DFT results

Q: What does HSE06 give for an As dangling bond (backed by one As, one Ga and one In) with O in place of the As near the interface of Al2O3 on As-terminated In0.5Ga0.5As(001) (1.3 Å into the In0.5Ga0.5As from interface 2, the lower As-terminated (001) face of In0.5Ga0.5As against Al2O3) (remark: one site in one model; the defect moves or rebonds away from this site; this method missed its lab check)?
A: The Fermi level position above the In₀.₅Ga₀.₅As VBM where the stable charge state changes between 0 and -1 is 0.24 eV.